DFT results

[r2SCAN] LaGdCuO4 (I4mm): net magnetic moment μ = 1.00 μ_B/atom
[PBE+D3(BJ)] AlVAs2I2 (Cm): net magnetic moment μ = 0.15 μ_B/atom
[LDA] Mn3Pd3AsP2 (P-6): net magnetic moment μ = 1.01 μ_B/atom
[PW91] Cs4IrPtF12 (P-3m1): net magnetic moment μ = 0.06 μ_B/atom
[PBE+U] K3Mn2NiF9 (P63/mmc): net magnetic moment μ = 0.00 μ_B/atom
[optB88-vdW] La2NiSiO6 (P4/mmm) (remark: not the ground state): net magnetic moment μ = 0.05 μ_B/atom
[PBE] CuNi2O3 (I4/mmm): net magnetic moment μ = 0.55 μ_B/atom
[PBE+U] zinc chromite (ZnCr2O4) (I41/amd): net magnetic moment μ = 0.00 μ_B/atom